Computed values

vdW-DF2 gives WF<sub>6</sub>(ads) on clean Ru(0001) (coverage 0.99 per nm², intact) a d<sub>min</sub>(W_ads-Ru_surf) of 2.50 Å.